Calculated properties

DFT-r2SCAN run on NaPd3 [Pm-3m] finished: compression modulus = 109 GPa
r2SCAN+U+rVV10 run on CoKNi₂O₄ [No. 65] finished: compression modulus = 184 GPa